compound & symmetry & case & method & remark & result & measured \\
\hline
YScN2 & C2/m & - & DFT-PBEsol & - & calculated gap between filled and empty levels 0.000 eV & - \\
LiRuGa2 & - & slab cut parallel to the (110) plane, thickness ≈ 11 Å, In substituted for the outermost Ga & DFT-PBE & - & density of states within about 0.2 eV of the Fermi level 0.525 states/eV per atom & - \\
chromium(III) tantalate (CrTaO4) & Cmmm & (100) slab, 9.7 Å thick film & AM05 & - & net magnetic moment 0.49 μB per atom & - \\
HfTiGe2Si2 & C2 & (100) surface, 6.6 Å film & RPBE & - & calculated band gap 0.00 eV & - \\
BaZn2Ga2 & P4/nmm & - & PET-OMat-S (machine-learned potential) & - & lowest optical phonon at the zone centre (negative if imaginary) 48.41 cm⁻¹ & - \\
Cs2AgTaS4 & Fddd & - & MACE-MPA-0 (machine-learned potential) & - & formation energy -1.10 eV per atom & - \\
stage-1 LiC6 & - & (10-10) slab, 7.5 Å thick film & DFT-PBEsol & - & work function 5.59 eV & - \\
Al3Co & Pm-3m & - & DFT (LDA) & - & density of states within about 0.2 eV of the Fermi level 0.363 states/eV per atom; mean Fermi velocity 5.651 10⁵ m/s & - \\
NbMoAl10 & R-3 & Mo(Nb)[0] defect, supercell of 48 atoms & DFT-r2SCAN & - & mean outward shift of the defect site's first shell of neighbours -0.019 Å; largest shift of a host atom 0.026 Å & - \\
ZrNb2Mo3C6 & P2/m & - & rSCAN & - & density of states within about 0.4 eV of the Fermi level 0.409 states/eV per atom & - \\
monoclinic molybdenum(IV) telluride & - & 2D sheet, 2 monolayers & LDA (VWN) & - & density of states within about 0.2 eV of the Fermi level 0.318 states/eV per atom & - \\
HfSnSe4 & C2/m & - & HSE06@PBE & - & calculated smallest direct gap 1.504 eV & - \\
Sr4Sc2TaNbO12 & I4/mmm & - & optB86b-vdW & doubtful & hole mass (harmonic mean over directions) 1.559 m_e & - \\
Hf2GeN2O3 & Cmc2_1 & - & DFT-PBE & - & calculated band gap 2.03 eV & - \\
MgCd2PAs & P3m1 & (11-20) surface, 6.3 Å film & HSE06@PBE & - & calculated band gap 0.53 eV & - \\
zinc-blende gallium monoarsenide & - & (110) slab, 10.2 Å thick film & DFT-PBE & - & electron affinity 4.07 eV & electron affinity 4.07 eV (single crystal, (110) face, photoelectric threshold minus gap) \\